{"compound": "Sc₄FeGa", "space_group": "#15", "system": "(0 0 1) face, 10.6 Å thick film", "method": "HSE", "calculated energy gap [eV]": 0.0}
{"compound": "La8Pt2Se2Te3S", "space_group": "C2/m", "method": "HSE", "calculated energy gap [eV]": 0.0}
{"compound": "Sc₆SiS₅", "space_group": "#12", "system": "(0 1 0) face, 11.0 Å thick film", "method": "EV93", "calculated energy gap [eV]": 0.0}
{"compound": "Zr₂MoAu", "space_group": "#123", "system": "(1 1 0) face, 9.6 Å thick film", "method": "r2SCAN+SOC", "calculated energy gap [eV]": 0.0}